DFT results

## α-Al<sub>2</sub>O<sub>3</sub>(0001) (hydroxylated, 15.3 μ-OH/nm²), ordered monolayer of the silanetriol C6H8O3Si (O-H* + R-Si(OH)3 → O-Si(OH)2R* + H2O, R = phenyl), 3.41 molecules per nm², 2 per cell
rev-vdW-DF2 results
remark: not checked against measurements; the silanes aren't cross-linked
energy change per molecule on reaction of the gas with the uncoated surface (negative if energy is released): -0.48 eV
grafting energy per unit area from the vapour onto the ungrafted surface (negative = favourable): -1.6 eV/nm²